Simulation summary

At the DFT (r2SCAN) level, S for Si in the film (site 1, with 2 Ti and 2 Si as neighbours) at a contact of amorphous Ti0.50Si0.50 on Si, wide sample 9 shows a volume increase due to the dopant of -1.23 Å³, a residual ΔE after dopant removal of 0.0019 eV and an unsigned residual change in volume following dopant removal of 0.95 Å³.